First-principles data

## gaseous HI, name: hydrogen iodide
G0W0@ωB97X-D3(BJ)//ωB97X-D3(BJ) results
remark: not checked against measurements
binding energy of occupied level 3 (counted from the highest, with levels of like energy grouped): 21.9 eV